crystal	space group	case	functional	result
Cr6GaGe	Pm-3	Zn substituting for Ga, 1 in 4	r2SCAN+SOC	electronic density of states near the Fermi level (within about 0.4 eV) 0.689 states/eV per atom
AgCo4Nb	F-43m, #216	neutral H interstitial, 24-atom supercell	TM	electronic density of states near the Fermi level (within about 0.4 eV) 1.091 states/eV per atom; spin polarisation in the vicinity of the Fermi level -46.44 %; total spin magnetic moment of the cell 17.66 Bohr magnetons; maximum site-projected spin moment 1.445 Bohr magnetons